DFT results

crystal, symmetry, case, functional, result, experiment
Al4SiCN4 (11-20) surface, R3m, -, DFT-r2SCAN, surface energy 2.57 J/m2, -
HfBiS3Cl, Pnma, -, r²SCAN+rVV10, density 5.86 g/cm³; cohesive energy 4.57 eV/atom, -
CdCu2Rh2Mg3Sb4 (110) surface, P-4m2, -, r²SCAN+rVV10, surface energy 1.23 J/m2, -
V5CuBiAg5Cs12Te24 (021) surface, P1, -, r²SCAN+rVV10, surface energy 0.23 J/m2, -
GaWB (061) surface, Cmcm, -, DFT-r2SCAN, surface energy 1.86 J/m2, -
YTlSe2, Fd-3m, -, HSE06+D3, theoretical least direct gap 2.07 eV; theoretical band gap with spin-orbit coupling 1.52 eV; density 6.80 g/cm³; energy above competing phases 44 meV/atom, YTlSe2 (monoclinic): density = 6.34 g/cm³ (X-ray)
CuGeAsS, R3m, interstitial H (H_i), "the study of a defect (r²SCAN, against HSE06's band edges)", "defect's formation energy in mid-gap, under the growth that favours it 1.53 eV", -
Pb3CsO6, Cmcm, -, DFT-r2SCAN, bulk modulus 38 GPa, -
Ti2BaNa4Si10B2O30, P-1, -, r²SCAN+rVV10, volume 11.9 Å³/atom, -
Os2GeSi2, Pbcn, -, DFT-PBEsol, shear modulus 130 GPa; Young's modulus 327 GPa, -
Mn2BaP2, I4/mmm, -, DFT-HSE06, theoretical band gap 1.03 eV, -
CoKO, I4/mmm, -, DFT-r2SCAN, formation energy -1.02 eV/atom, -